Computed values

Formula & System & Method & Remark & Result \\
\hline
V_As defect in the interface region of HfO$_2$ on GaAs(110) & 0.9 Å deep in GaAs, measured from interface 1 (upper (110) face of GaAs against HfO$_2$), 3 Ga + 1 Hf neighbours & HISS & one site in one model; a metastable level in HSE06; the defect moves or rebonds away from this site; includes a wider rearrangement of the stack; not converged with the cell's size; the same calculation in HSE06 missed its lab check & transition level above valence band of GaAs (-2/-3) 1.14 eV \\
vacancy on an O site with H incorporated, near the interface of Al$_2$O$_3$ on GaAs(001) with Ga termination & 0.1 Å into the amorphous Al2O3 from interface 1, the upper cation-terminated (001) face of GaAs against Al2O3 & HSE06 & one site in one model; includes a wider rearrangement of the stack; its depth differs with its charge; this method missed its lab check & transition level above valence band of GaAs (+3/+1) 1.05 eV \\